Relaxed structures from a DFT study of an extra F atom in amorphous Cu50Ta50

They can include metastable forms, forms that only their symmetry keeps from distorting, and reference structures, such as a clean host or a free molecule. Many lattices were held, and may come from another functional. Learned potentials proposed many of the starting structures, and made any amorphous part.

A cell of the glass with one added F atom (50 Cu, 1 F and 50 Ta atoms), relaxed in r2SCAN:
101
Lattice="11.1374 0.1436 0.3756 0.1471 11.5456 0.0624 0.379 0.0639 11.6155" pbc="T T T"
Ta 2.891 11.469 0.259
Cu 5.558 11.457 0.877
Cu 9.468 0.296 1.203
Ta 4.52 4.58 1.294
Cu 9.021 7.567 1.26
Ta 6.979 3.512 1.449
Cu 0.278 3.897 1.402
Cu 3.909 7.064 1.536
Ta 1.871 8.881 1.579
Ta 2.395 2.348 1.828
Cu 7.322 0.878 1.942
Cu 9.228 5.113 1.899
Cu 11.157 6.749 2.038
Ta 7.51 9.8 2.04
Ta 6.732 6.275 2.215
F 5.898 8.352 2.205
Ta 0.656 0.144 2.259
Ta 2.075 5.284 2.506
Ta 4.925 1.818 2.606
Ta 10.3 9.536 2.707
Ta 3.852 10.56 2.697
Ta 9.741 2.486 2.768
Cu 4.474 5.93 3.68
Cu 0.738 7.577 3.698
Cu 3.114 7.919 3.704
Cu 5.843 4.033 3.835
Ta 8.836 7.186 3.827
Cu 9.028 11.675 3.753
Cu 8.202 4.413 3.913
Cu 10.641 5.128 3.927
Cu 7.268 2.066 3.975
Cu 3.479 3.646 4.032
Ta 0.955 2.925 4.202
Cu 1.515 9.854 4.165
Ta 6.052 8.269 4.338
Ta 6.004 11.293 4.446
Ta 2.795 0.844 4.514
Cu 8.133 9.654 4.696
Cu 2.153 5.582 5.051
Ta 11.05 0.556 5.202
Cu 6.684 5.903 5.2
Cu 9.286 2.453 5.304
Cu 5.045 2.187 5.417
Ta 3.891 9.684 5.427
Cu 10.647 6.78 5.727
Cu 4.167 7.052 5.718
Cu 7.107 3.233 6.091
Ta 10.234 9.541 6.069
Ta 7.844 0.47 6.186
Ta 9.157 4.869 6.304
Cu 5.043 4.636 6.433
Ta 1.621 7.929 6.369
Ta 8.117 7.551 6.64
Cu 1.637 10.532 6.601
Ta 2.909 3.369 6.683
Cu 1.526 1.353 6.861
Cu 10.918 3.122 6.909
Ta 4.082 0.32 7.03
Cu 0.701 5.235 6.968
Ta 6.338 9.778 6.966
Cu 3.103 5.935 7.455
Ta 10.234 0.331 7.689
Cu 7.09 4.985 7.807
Ta 5.562 7.03 7.772
Cu 10.42 7.481 7.951
Ta 3.541 9.125 8.135
Ta 5.658 2.433 8.3
Ta 8.55 2.622 8.459
Ta 8.716 9.534 8.636
Cu 7.398 0.235 8.668
Cu 1.8 4.505 9.027
Ta 9.748 5.142 9.011
Ta 1.488 6.993 9.138
Ta 1.868 11.492 9.147
Ta 11.48 9.546 9.17
Ta 3.04 2.145 9.292
Ta 11.325 2.682 9.33
Cu 7.731 6.862 9.269
Ta 4.36 4.732 9.455
Cu 6.11 8.813 9.494
Ta 5.117 11.37 9.73
Cu 4.078 7.348 10.009
Ta 6.985 4.187 10.248
Ta 9.855 0.405 10.25
Cu 9.884 7.537 10.292
Cu 2.602 9.219 10.546
Ta 7.335 1.483 10.928
Cu 7.437 10.449 10.87
Cu 5.923 6.478 11.216
Ta 4.857 2.418 11.29
Ta 11.204 5.416 11.321
Cu 7.658 8.157 11.344
Ta 0.866 1.742 11.446
Ta 9.527 3.182 11.396
Cu 2.548 4.08 11.359
Cu 0.521 8.108 11.383
Cu 8.482 5.792 11.512
Cu 0.755 10.563 11.509
Cu 2.493 6.557 11.641
Cu 9.666 9.701 11.594
Ta 4.974 9.225 11.81

A cell of the glass after its guest was taken out (50 Cu and 50 Ta atoms), relaxed in r2SCAN:
100
Lattice="11.1374 0.1436 0.3756 0.1471 11.5456 0.0624 0.379 0.0639 11.6155" pbc="T T T"
Cu 2.247 6.538 0.135
Ta 4.75 9.088 0.333
Ta 2.88 11.485 0.308
Cu 5.518 11.485 0.831
Cu 9.472 0.331 1.194
Cu 9.102 7.544 1.186
Ta 4.504 4.633 1.34
Cu 0.277 3.89 1.426
Ta 6.968 3.52 1.458
Ta 1.863 8.866 1.604
Ta 2.4 2.377 1.84
Cu 4.073 7.191 1.785
Cu 9.226 5.12 1.905
Cu 7.297 0.771 1.954
Cu 11.186 6.749 2.02
Ta 7.301 9.556 1.973
Ta 6.744 6.465 2.13
Ta 0.638 0.142 2.252
Ta 2.072 5.333 2.534
Ta 4.939 1.836 2.569
Ta 10.26 9.562 2.699
Ta 3.946 10.364 2.695
Ta 9.72 2.488 2.785
Ta 8.911 7.246 3.748
Cu 0.639 7.619 3.692
Cu 5.872 4.041 3.816
Cu 4.471 5.907 3.812
Cu 2.995 7.849 3.843
Cu 9.034 11.641 3.783
Cu 8.219 4.424 3.938
Cu 10.639 5.131 3.934
Ta 5.759 8.346 3.904
Cu 7.275 2.049 3.962
Cu 3.493 3.639 4.024
Ta 0.967 2.947 4.223
Cu 1.474 9.871 4.15
Ta 5.99 11.263 4.418
Ta 2.823 0.854 4.46
Cu 7.995 9.575 4.651
Cu 2.251 5.608 5.079
Cu 6.686 6.034 5.06
Ta 11.057 0.582 5.208
Cu 9.272 2.435 5.332
Cu 5.073 2.19 5.391
Ta 3.799 9.74 5.422
Cu 10.6 6.789 5.734
Cu 4.371 7.253 5.837
Ta 10.138 9.546 6.015
Cu 7.109 3.222 6.088
Ta 7.823 0.411 6.165
Ta 9.17 4.858 6.337
Cu 5.086 4.701 6.372
Ta 1.58 7.92 6.367
Ta 8.035 7.517 6.607
Cu 1.593 10.522 6.61
Ta 2.954 3.364 6.67
Cu 1.56 1.347 6.854
Cu 10.931 3.111 6.918
Cu 0.722 5.238 6.927
Ta 6.288 9.707 6.926
Ta 4.136 0.334 7.01
Cu 3.141 5.959 7.415
Ta 10.221 0.315 7.68
Cu 7.12 4.941 7.813
Cu 10.386 7.463 7.948
Ta 5.584 6.913 7.971
Ta 3.546 9.075 8.111
Ta 5.647 2.458 8.311
Ta 8.544 2.597 8.452
Cu 7.321 0.218 8.643
Ta 8.684 9.511 8.593
Cu 1.788 4.488 8.99
Ta 9.798 5.121 9.03
Ta 1.874 11.476 9.146
Ta 1.533 6.989 9.151
Ta 11.465 9.535 9.166
Ta 3.043 2.127 9.311
Ta 11.324 2.65 9.333
Cu 7.825 6.868 9.256
Ta 4.329 4.744 9.498
Cu 6.115 8.834 9.511
Ta 5.049 11.339 9.732
Cu 4.088 7.399 10.062
Ta 9.834 0.393 10.233
Ta 6.982 4.192 10.251
Cu 9.921 7.548 10.301
Cu 2.68 9.282 10.566
Ta 7.319 1.49 10.917
Cu 7.446 10.456 10.851
Cu 5.908 6.453 11.226
Ta 4.844 2.44 11.32
Ta 11.236 5.412 11.332
Ta 0.873 1.74 11.444
Ta 9.528 3.175 11.393
Cu 2.543 4.116 11.377
Cu 0.587 8.116 11.362
Cu 7.636 8.13 11.361
Cu 8.513 5.771 11.491
Cu 0.752 10.563 11.499
Cu 9.656 9.707 11.603

A cell of the glass with one added F atom (50 Cu, 1 F and 50 Ta atoms), relaxed in r2SCAN:
101
Lattice="11.1374 0.1436 0.3756 0.1471 11.5456 0.0624 0.379 0.0639 11.6155" pbc="T T T"
Cu 2.278 6.553 0.109
Ta 4.723 9.096 0.304
Ta 2.891 11.48 0.321
Cu 5.531 11.48 0.863
Cu 9.481 0.319 1.2
Cu 9.087 7.543 1.192
Ta 4.497 4.643 1.327
Cu 0.273 3.891 1.424
Ta 6.963 3.513 1.474
Ta 1.866 8.868 1.593
Cu 4.095 7.211 1.78
Cu 7.32 0.809 1.948
Ta 2.375 2.381 1.859
Cu 9.228 5.103 1.908
Cu 11.173 6.763 2.002
Ta 7.3 9.565 1.953
Ta 6.742 6.418 2.146
Ta 0.634 0.127 2.248
Ta 2.062 5.374 2.497
Ta 4.917 1.826 2.566
Ta 10.263 9.533 2.7
Ta 3.944 10.352 2.693
Ta 9.759 2.458 2.826
Ta 8.931 7.197 3.749
Cu 0.659 7.606 3.68
Cu 9.029 11.602 3.747
Cu 5.865 4.061 3.784
Cu 4.451 5.917 3.803
Cu 3.008 7.867 3.833
Cu 8.232 4.404 3.934
Cu 10.658 5.145 3.919
Ta 5.788 8.318 3.889
Cu 7.244 2.023 3.996
Cu 3.43 3.696 3.966
Ta 0.925 2.947 4.227
Cu 1.488 9.865 4.153
Ta 6.049 11.181 4.293
Ta 2.797 0.837 4.456
Cu 8.047 9.502 4.614
Cu 2.197 5.638 5.053
Cu 6.672 6.013 5.074
Ta 11.041 0.567 5.194
Cu 4.914 2.329 5.241
Cu 9.205 2.387 5.406
Ta 3.846 9.745 5.426
Cu 10.635 6.777 5.73
Cu 4.364 7.247 5.824
Cu 7.075 3.39 6.008
Ta 10.167 9.529 6.018
Ta 7.966 0.217 6.138
Ta 9.18 4.864 6.339
Ta 1.592 7.938 6.349
Cu 5.044 4.685 6.417
Ta 2.835 3.428 6.65
Ta 8.068 7.46 6.618
Cu 1.598 10.536 6.595
F 5.966 1.128 6.77
Cu 1.528 1.357 6.848
Cu 10.92 3.116 6.92
Cu 0.717 5.248 6.948
Ta 6.352 9.585 6.882
Ta 4.006 0.338 7.034
Cu 3.131 5.98 7.412
Ta 10.235 0.324 7.695
Cu 7.105 4.928 7.859
Cu 10.409 7.468 7.949
Ta 5.588 6.923 7.954
Ta 3.538 9.117 8.091
Ta 5.7 2.476 8.487
Ta 8.584 2.629 8.509
Ta 8.681 9.48 8.613
Cu 7.458 0.202 8.729
Cu 1.786 4.514 9.008
Ta 9.783 5.136 9.037
Ta 1.533 7.008 9.146
Ta 1.874 11.496 9.144
Ta 11.472 9.543 9.162
Ta 3.057 2.167 9.255
Ta 11.319 2.672 9.344
Cu 7.796 6.86 9.281
Ta 4.326 4.772 9.519
Cu 6.116 8.841 9.505
Ta 5.072 11.336 9.768
Cu 4.086 7.426 10.017
Ta 9.861 0.398 10.26
Ta 6.974 4.208 10.32
Cu 9.914 7.55 10.297
Cu 2.676 9.285 10.553
Ta 7.313 1.489 10.941
Cu 7.451 10.444 10.881
Cu 5.875 6.479 11.23
Ta 4.813 2.428 11.342
Ta 11.241 5.414 11.331
Ta 0.893 1.741 11.446
Ta 9.539 3.17 11.43
Cu 2.538 4.115 11.379
Cu 0.59 8.116 11.352
Cu 7.629 8.12 11.367
Cu 8.531 5.779 11.5
Cu 0.767 10.565 11.497
Cu 9.67 9.698 11.602

A cell of the glass with one added F atom (50 Cu, 1 F and 50 Ta atoms), relaxed in r2SCAN:
101
Lattice="11.549 0.0043 -0.0357 0.0044 11.2654 -0.0137 -0.0355 -0.0153 11.5516" pbc="T T T"
Ta 9.233 2.877 -0.002
Cu 5.042 3.567 0.013
Ta 0.021 1.214 0.165
Cu 4.801 6.029 0.235
Ta 2.553 10.869 0.244
Ta 0.413 4.037 0.48
Ta 8.981 7.536 0.709
Cu 2.177 6.354 0.762
Ta 7.357 5.03 0.933
Cu 11.429 6.748 0.969
Ta 9.163 0.14 1.226
Ta 6.25 7.92 1.23
Cu 1.518 8.758 1.388
Cu 6.367 11.033 1.405
Ta 6.67 2.333 1.451
Cu 9.848 4.937 1.742
Cu 4.379 9.749 1.85
Ta 3.37 4.233 1.922
Cu 4.111 1.67 1.969
Cu 1.63 2.103 2.038
Cu 0.291 11.025 2.189
Cu 3.829 7.256 2.277
Cu 10.605 8.822 2.357
Ta 10.356 2.286 2.472
Cu 5.566 5.642 2.726
Ta 7.881 9.408 2.891
Cu 2.555 0.03 2.984
Ta 1.065 4.447 3.225
Cu 1.587 7.107 3.222
Cu 7.718 0.931 3.284
Cu 10.704 6.517 3.31
Ta 8.082 6.651 3.26
Ta 8.027 3.762 3.395
Cu 5.297 3.352 3.629
Ta 5.066 0.053 3.946
Cu 3.356 9.064 3.873
Cu 0.947 9.457 3.907
Ta 10.062 10.788 4.095
Ta 5.705 8.076 4.159
Ta 3.104 2.375 4.512
Ta 3.385 5.554 4.547
Ta 0.567 1.486 4.594
Ta 10.473 4.038 4.723
Cu 9.732 8.296 4.747
Cu 9.182 1.706 5.022
Ta 6.543 5.294 5.189
Cu 6.694 2.293 5.285
Ta 7.254 10.725 5.403
Ta 0.463 6.471 5.507
Cu 9.109 6.031 5.635
Ta 2.611 10.934 5.553
Cu 2.59 7.995 5.827
Cu 0.193 8.995 6.084
Ta 1.278 3.927 6.158
Cu 8.528 3.735 6.364
Ta 7.53 8.148 6.486
Ta 4.916 9.522 6.517
Ta 4.878 0.998 6.612
Ta 4.308 3.865 6.65
Ta 5.015 6.713 6.678
Cu 0.294 11.234 6.777
Ta 9.441 10.309 6.894
Ta 10.636 2.133 7.098
Cu 10.106 7.576 7.142
Cu 8.069 1.375 7.243
Cu 2.582 5.966 7.239
Ta 2.283 1.749 7.48
Cu 6.588 3.406 7.655
Ta 10.664 5.049 7.68
Cu 1.928 9.684 7.658
Ta 7.707 5.716 8.059
Cu 0.873 7.353 8.092
Cu 3.472 8.131 8.3
Ta 7.021 10.493 8.365
Cu 11.151 9.364 8.582
F 5.651 0.852 8.695
Cu 2.44 4.039 8.662
Cu 8.914 3.161 8.832
Ta 5.907 8.156 9.022
Ta 3.724 11 9.061
Ta 4.642 2.672 9.186
Ta 4.945 5.437 9.209
Ta 8.806 8.304 9.181
Ta 0.901 0.135 9.377
Ta 11.493 2.904 9.465
Ta 9.578 0.37 9.571
Cu 0.745 5.395 9.777
Cu 2.704 6.679 9.896
Cu 7.015 3.855 10.136
Cu 1.72 8.952 10.078
Cu 11.174 7.434 10.165
Ta 9.607 5.36 10.408
Cu 7.146 6.575 10.519
Ta 2.487 2.094 10.74
Cu 7.309 1.109 10.776
Cu 2.908 4.571 10.911
Cu 5.174 9.922 10.983
Ta 7.75 9.787 11.091
Ta 10.959 9.702 11.346
Cu 4.839 1.025 11.38
Cu 3.598 8.247 11.49

A cell of the glass after its guest was taken out (50 Cu and 50 Ta atoms), relaxed in r2SCAN:
100
Lattice="11.549 0.0043 -0.0357 0.0044 11.2654 -0.0137 -0.0355 -0.0153 11.5516" pbc="T T T"
Ta 9.259 2.892 -0.001
Cu 3.553 8.257 0.019
Ta 0.052 1.234 0.163
Cu 4.801 6.012 0.199
Ta 2.519 10.867 0.272
Ta 0.421 4.047 0.469
Ta 8.941 7.591 0.663
Cu 2.161 6.336 0.839
Ta 7.365 5.047 0.928
Cu 11.401 6.793 0.919
Ta 9.151 0.18 1.211
Ta 6.24 7.929 1.207
Ta 6.703 2.332 1.38
Cu 1.479 8.771 1.431
Cu 6.332 11.042 1.476
Cu 9.861 4.966 1.729
Cu 4.155 1.623 1.918
Ta 3.429 4.198 1.914
Cu 4.361 9.756 1.864
Cu 1.667 2.111 2.033
Cu 0.279 11.047 2.207
Cu 3.855 7.248 2.304
Cu 10.576 8.838 2.359
Ta 10.367 2.302 2.477
Cu 5.582 5.636 2.727
Ta 7.867 9.428 2.873
Cu 2.558 0.035 3.008
Ta 1.115 4.466 3.236
Ta 8.104 6.665 3.237
Cu 7.719 0.969 3.285
Cu 10.732 6.543 3.294
Cu 1.61 7.133 3.266
Ta 8.045 3.766 3.366
Cu 5.322 3.316 3.603
Cu 3.358 9.055 3.904
Cu 0.933 9.482 3.94
Ta 5.074 0.041 3.968
Ta 10.043 10.795 4.119
Ta 5.727 8.067 4.16
Ta 3.125 2.379 4.525
Ta 0.576 1.501 4.605
Ta 3.406 5.561 4.551
Ta 10.494 4.04 4.728
Cu 9.703 8.302 4.766
Cu 9.165 1.704 5.059
Ta 6.558 5.277 5.182
Cu 6.709 2.322 5.27
Ta 7.265 10.743 5.411
Ta 0.448 6.452 5.511
Cu 9.101 6.048 5.637
Ta 2.627 10.935 5.581
Cu 2.571 7.97 5.85
Cu 0.142 8.978 6.105
Ta 1.295 3.922 6.2
Cu 8.556 3.75 6.366
Ta 7.496 8.173 6.519
Ta 4.913 9.52 6.523
Ta 4.963 0.996 6.65
Ta 4.326 3.849 6.676
Ta 5.001 6.687 6.702
Cu 0.28 11.224 6.763
Ta 9.391 10.358 6.928
Ta 10.638 2.128 7.108
Cu 10.055 7.575 7.208
Cu 7.968 1.385 7.337
Cu 2.57 5.935 7.303
Ta 2.295 1.74 7.477
Cu 6.628 3.388 7.646
Ta 10.658 5.048 7.675
Cu 1.892 9.68 7.664
Ta 7.693 5.73 8.053
Cu 0.863 7.382 8.082
Cu 3.434 8.123 8.278
Ta 6.802 10.61 8.409
Cu 11.108 9.403 8.585
Cu 2.566 3.961 8.707
Cu 8.944 3.174 8.839
Ta 5.855 8.121 9.035
Ta 3.796 10.982 8.965
Ta 4.912 2.306 9.128
Ta 4.949 5.255 9.175
Ta 8.711 8.411 9.198
Ta 0.915 0.135 9.388
Ta -0.001 2.917 9.493
Ta 9.564 0.405 9.57
Cu 0.792 5.435 9.73
Cu 2.813 6.663 9.924
Cu 7.056 3.866 10.146
Cu 11.092 7.451 10.103
Cu 1.685 8.918 10.086
Ta 9.612 5.367 10.392
Cu 7.247 1.29 10.501
Cu 7.118 6.518 10.489
Ta 2.575 2.053 10.675
Cu 2.858 4.563 10.96
Cu 5.109 9.845 10.958
Ta 7.679 9.929 11.087
Cu 4.909 0.915 11.321
Ta 10.954 9.732 11.352
Cu 4.978 3.486 11.462

A cell of the glass (50 Cu and 50 Ta atoms), relaxed in r2SCAN:
100
Lattice="11.3903 -0.0814 0.0946 -0.0806 11.4933 0.0145 0.0955 0.0146 11.4784" pbc="T T T"
Cu 4.373 9.618 0.209
Ta 1.694 8.555 0.334
Cu 7.879 0.816 0.379
Ta 6.758 3.338 0.414
Ta 11.246 1.379 0.468
Cu 10.787 6.392 0.879
Cu 3.877 7.16 1.051
Ta 8.282 7.733 1.416
Cu 6.687 10.183 1.387
Ta 0.389 4.029 1.55
Ta 3.164 4.725 1.728
Ta 8.893 4.816 1.701
Ta 6.125 5.596 1.949
Ta 9.471 11.12 1.956
Ta 2.372 1.987 2.122
Cu 9.12 2.337 2.074
Cu 4.913 2.702 2.105
Cu 1.529 6.673 2.116
Ta 0.932 10.907 2.084
Ta 10.617 8.567 2.272
Ta 4.068 11.226 2.301
Cu 3.103 8.921 2.465
Ta 6.662 1.026 2.674
Ta 5.752 8.177 2.795
Cu 10.809 6.14 3.341
Ta 11.317 1.709 3.584
Ta 7.249 3.739 3.75
Ta 8.139 9.465 3.765
Ta 8.264 6.522 3.936
Ta 3.564 6.6 3.903
Cu 8.747 0.936 4.019
Cu 9.911 3.962 4.041
Ta 1.45 4.671 4.002
Ta 1.215 8.522 4.053
Cu 5.84 10.436 4.182
Ta 4.37 3.893 4.26
Ta 1.97 11.331 4.489
Ta 10.58 10.563 4.62
Ta 4.538 1.068 4.681
Cu 5.953 5.948 4.765
Cu 10.21 7.946 5.034
Cu 2.241 2.399 5.056
Ta 3.645 9.202 5.163
Cu 6.297 8.34 5.445
Cu 6.692 2.068 5.584
Cu 9.651 1.943 5.841
Cu 10.6 5.685 5.827
Cu 7.584 11.367 5.798
Cu 0.075 3.512 5.915
Cu 1.673 6.931 6.03
Cu 0.49 0.996 6.193
Cu 2.873 4.778 6.21
Cu 8.836 4.095 6.511
Cu 5.43 10.554 6.616
Ta 8.702 9.196 6.666
Ta 0.894 9.645 6.702
Cu 4.229 2.698 6.808
Ta 7.766 6.612 6.793
Ta 6.173 4.33 6.883
Ta 4.515 6.726 6.885
Ta 3.034 0.105 7.1
Cu 9.904 -0.003 7.239
Cu 10.721 7.477 7.481
Cu 8.079 1.911 7.606
Ta 1.824 2.739 7.606
Cu 3.503 9.103 7.689
Cu 5.648 1.115 7.879
Ta 0.686 5.174 8.176
Cu 7.472 10.986 8.194
Ta 6.071 8.678 8.295
Cu 1.818 7.438 8.359
Cu 9.467 5.553 8.55
Ta 10.554 2.727 8.663
Cu 10.532 9.657 8.717
Ta 3.499 4.779 8.795
Ta 0.77 0.509 8.903
Ta 6.346 5.944 9.108
Cu 7.979 3.792 9.214
Ta 8.493 8.076 9.241
Cu 3.594 1.669 9.26
Cu 4.378 10.732 9.35
Cu 5.55 3.278 9.385
Cu 1.917 9.699 9.4
Ta 9.477 0.374 9.803
Cu 7.157 1.52 9.753
Ta 3.923 7.535 9.774
Ta 11.097 7.404 10.101
Ta 1.574 3.158 10.418
Cu 6.638 10.363 10.363
Cu 10.749 4.684 10.605
Cu 8.408 5.823 10.863
Ta 1.861 5.883 10.9
Cu 9.299 2.855 11.093
Cu 4.812 5.331 11.123
Ta 2.541 0.208 11.218
Ta 11.241 10.203 11.189
Cu 3.975 3.044 11.307
Ta 6.301 7.739 11.254
Cu 8.73 9.697 11.277
Ta 5.35 0.878 11.492

A cell of the glass with one added F atom (50 Cu, 1 F and 50 Ta atoms), relaxed in r2SCAN:
101
Lattice="11.3903 -0.0814 0.0946 -0.0806 11.4933 0.0145 0.0955 0.0146 11.4784" pbc="T T T"
Ta 5.258 0.871 0.064
Cu 4.39 9.623 0.217
Cu 7.912 0.862 0.395
Ta 6.749 3.382 0.405
Ta 1.735 8.563 0.359
Ta 11.235 1.349 0.459
Cu 10.792 6.395 0.893
Cu 3.893 7.156 1.028
Ta 8.315 7.756 1.397
Cu 6.732 10.224 1.418
Ta 0.355 3.998 1.498
Ta 3.136 4.696 1.647
Ta 8.885 4.84 1.734
Ta 6.095 5.619 1.978
Ta 9.483 11.089 1.953
Ta 2.37 1.956 2.076
Cu 9.133 2.352 2.083
Cu 4.894 2.74 2.083
Cu 1.521 6.686 2.122
Ta 0.954 10.894 2.082
Ta 10.668 8.532 2.318
Ta 4.133 11.179 2.331
Cu 3.139 8.885 2.489
Ta 6.689 1.161 2.634
Ta 5.789 8.216 2.83
Cu 10.868 6.106 3.443
Ta 11.312 1.699 3.556
Ta 7.238 3.795 3.811
Ta 3.562 6.545 3.77
Ta 8.227 9.408 3.786
Ta 1.503 4.559 3.886
Ta 8.24 6.55 3.938
Cu 8.751 0.936 4.016
Cu 9.91 3.928 4.029
Ta 1.233 8.614 4.098
Ta 4.368 3.929 4.228
Cu 6.106 10.617 4.155
Ta 1.936 11.391 4.496
Ta 10.591 10.565 4.629
Ta 4.547 1.1 4.662
Cu 5.906 6.003 4.785
Ta 3.909 9.669 5.036
Cu 2.242 2.404 5.065
Cu 10.277 7.93 5.066
F 3.178 7.699 5.498
Cu 6.312 8.405 5.482
Cu 6.755 2.017 5.594
Cu 0.922 6.475 5.748
Cu 9.718 1.968 5.84
Cu 0.097 3.675 5.918
Cu 10.07 5.622 5.896
Cu 7.772 11.365 5.864
Cu 0.481 1.056 6.211
Cu 2.788 4.802 6.191
Cu 8.63 3.926 6.611
Ta 8.687 9.134 6.683
Cu 5.593 10.652 6.67
Cu 4.164 2.679 6.763
Ta 7.695 6.562 6.802
Ta 0.817 9.746 6.767
Ta 6.065 4.296 6.896
Ta 4.552 6.704 6.956
Ta 3.049 0.115 7.079
Cu 9.953 -0.042 7.252
Cu 10.683 7.464 7.498
Cu 8.14 1.765 7.64
Ta 1.804 2.756 7.617
Cu 3.593 9.19 7.66
Cu 5.662 1.213 7.883
Cu 1.855 7.421 8.077
Ta 0.688 5.186 8.215
Ta 6.076 8.652 8.34
Cu 7.52 10.919 8.257
Cu 9.447 5.506 8.553
Ta 10.552 2.714 8.672
Ta 3.5 4.786 8.789
Cu 10.484 9.64 8.77
Ta 0.769 0.493 8.9
Ta 6.367 5.913 9.138
Cu 3.582 1.675 9.246
Cu 7.957 3.721 9.2
Ta 8.505 8.018 9.271
Cu 4.428 10.794 9.346
Cu 5.54 3.273 9.415
Cu 1.932 9.626 9.36
Ta 3.888 7.543 9.734
Ta 9.49 0.379 9.828
Cu 7.13 1.472 9.768
Ta 11.165 7.392 10.086
Ta 1.569 3.138 10.43
Cu 6.63 10.364 10.41
Cu 10.749 4.697 10.609
Cu 8.426 5.79 10.876
Ta 1.866 5.898 10.879
Cu 9.306 2.893 11.116
Cu 4.814 5.336 11.108
Ta 2.561 0.167 11.19
Cu 8.741 9.701 11.238
Ta 11.271 10.164 11.2
Cu 3.975 3.029 11.283
Ta 6.296 7.726 11.268

A cell of the glass after its guest was taken out (50 Cu and 50 Ta atoms), relaxed in r2SCAN:
100
Lattice="11.3903 -0.0814 0.0946 -0.0806 11.4933 0.0145 0.0955 0.0146 11.4784" pbc="T T T"
Cu 4.377 9.62 0.21
Cu 7.887 0.819 0.378
Ta 6.762 3.339 0.419
Ta 1.698 8.562 0.35
Ta 11.243 1.375 0.47
Cu 10.79 6.397 0.883
Cu 3.879 7.163 1.05
Ta 8.287 7.743 1.416
Cu 6.689 10.185 1.385
Ta 0.386 4.024 1.542
Ta 3.172 4.726 1.725
Ta 8.899 4.821 1.703
Ta 6.133 5.603 1.941
Ta 9.469 11.118 1.962
Ta 2.373 1.997 2.126
Cu 9.125 2.338 2.077
Cu 4.918 2.697 2.108
Cu 1.528 6.663 2.113
Ta 0.935 10.912 2.085
Ta 10.614 8.562 2.287
Ta 4.065 11.242 2.3
Cu 3.13 8.931 2.465
Ta 6.673 1.019 2.676
Ta 5.761 8.175 2.795
Cu 10.817 6.133 3.354
Ta 11.321 1.71 3.587
Ta 7.241 3.74 3.736
Ta 8.136 9.475 3.771
Ta 8.268 6.532 3.934
Ta 3.565 6.6 3.904
Cu 8.754 0.944 4.032
Cu 9.906 3.958 4.044
Ta 1.455 4.653 3.991
Ta 1.223 8.536 4.032
Cu 5.819 10.428 4.18
Ta 4.364 3.897 4.261
Ta 1.987 11.33 4.486
Ta 10.585 10.565 4.623
Ta 4.558 1.08 4.685
Cu 5.954 5.953 4.757
Cu 10.226 7.944 5.038
Cu 2.247 2.394 5.061
Ta 3.631 9.179 5.174
Cu 6.296 8.341 5.447
Cu 6.714 2.089 5.591
Cu 10.559 5.675 5.845
Cu 7.561 11.364 5.793
Cu 9.67 1.945 5.851
Cu 0.085 3.522 5.914
Cu 1.624 6.917 6.002
Cu 0.499 0.988 6.194
Cu 2.861 4.783 6.212
Cu 8.798 4.079 6.503
Cu 5.418 10.543 6.617
Ta 8.704 9.193 6.664
Ta 0.896 9.639 6.696
Cu 4.22 2.696 6.811
Ta 7.762 6.607 6.787
Ta 6.144 4.341 6.882
Ta 4.507 6.732 6.879
Ta 3.033 0.107 7.103
Cu 9.905 -0.008 7.235
Cu 10.723 7.478 7.482
Cu 8.091 1.894 7.613
Ta 1.819 2.739 7.612
Cu 3.504 9.111 7.698
Cu 5.651 1.112 7.868
Ta 0.686 5.178 8.182
Cu 7.472 10.978 8.191
Cu 1.827 7.431 8.334
Ta 6.071 8.675 8.3
Cu 9.464 5.548 8.542
Ta 10.555 2.727 8.662
Cu 10.537 9.658 8.716
Ta 3.499 4.782 8.794
Ta 0.77 0.508 8.907
Ta 6.348 5.947 9.107
Cu 7.976 3.787 9.215
Ta 8.499 8.074 9.238
Cu 3.595 1.67 9.261
Cu 5.55 3.278 9.382
Cu 1.905 9.688 9.404
Cu 4.373 10.734 9.355
Ta 9.477 0.374 9.798
Cu 7.152 1.514 9.752
Ta 3.919 7.538 9.774
Ta 11.104 7.405 10.101
Ta 1.576 3.158 10.424
Cu 6.632 10.364 10.36
Cu 10.75 4.691 10.605
Cu 8.412 5.824 10.862
Ta 1.864 5.888 10.896
Cu 9.305 2.861 11.095
Cu 4.813 5.333 11.12
Ta 2.539 0.207 11.219
Ta 11.235 10.197 11.193
Cu 3.978 3.044 11.307
Ta 6.304 7.74 11.252
Cu 8.722 9.703 11.268
Ta 5.353 0.879 11.491
